DFT results

Formula  Theory  Remark  Result
a single Pt adatom on Cu(110) under 1.5% of biaxial compression  RPBE  not checked against measurements  lowest hopping diffusion barrier 0.453 eV; hopping diffusion barrier along the second easiest direction 1.739 eV; activation energy for adatom exchange with a surface atom 0.230 eV
a single Co adatom on Mo(110) with Mg in a quarter of its top layer  r²SCAN+rVV10  not checked against measurements; functionals disagree on its spin; the added element's arrangement is assumed  lowest hopping diffusion barrier 1.021 eV
isolated Zr adatom on Rh(111)  r²SCAN+rVV10  this method missed its lab check on barriers; the slab's magnetism may be an artefact  lowest hopping diffusion barrier 0.299 eV
a single Ga adatom on Ru(10-10)  DFT (PBEsol)  the same calculation in r2SCAN+rVV10 missed its lab check on barriers  lowest hopping diffusion barrier 0.358 eV